FeMn3Sc2 (R-3m)
functional: SevenNet-0 (machine-learned potential)
volume: 14 Å3/atom

In5Ga2Sb3As4 (R3m)
functional: BEEF-vdW
volume: 31 Å3/atom

Mo3TiCN3 (Pm-3m)
functional: LAK
volume: 10 Å3/atom

ZrPt2S5Se (P3m1)
functional: HSE06+D3(BJ)
volume: 19 Å3/atom

TaPd (P4/mmm)
functional: SevenNet-0 (machine-learned potential)
volume: 17 Å3/atom

Y2SeS (R3m)
functional: hybrid DFT (HSE06)
volume: 22 Å3/atom

ZnPb2SSe2 (Imm2)
functional: MACE-MPA-0 (machine-learned potential)
volume: 28 Å3/atom

In3AlP3Sb (Pmm2)
functional: hybrid DFT (HSE06)
volume: 26 Å3/atom

Al4CoRu2 (R-3m), +2% uniaxial deformation along [11-20]
functional: hybrid DFT (HSE06)
volume: 14 Å3/atom

Sn2Sb3As3 (Fmm2)
functional: PET-MAD-S 1.6 (machine-learned potential)
volume: 27 Å3/atom

SnInBaH (P3m1)
functional: PBE0+SOC
volume: 27 Å3/atom

Pb4SSe2Te (P4/mmm), +1% biaxial strain in the (001) plane
functional: DFT (r2SCAN)
volume: 31 Å3/atom

Mg3HgS3Te (Pmm2)
functional: hybrid DFT (HSE06)
volume: 26 Å3/atom

CoAl4 (I4/m)
functional: DFT (r2SCAN)
volume: 14 Å3/atom

GaLuAg2Se2Te2 (C2)
functional: hybrid DFT (HSE06)
volume: 30 Å3/atom

WTa4 (I4/m)
functional: DFT (r2SCAN)
volume: 18 Å3/atom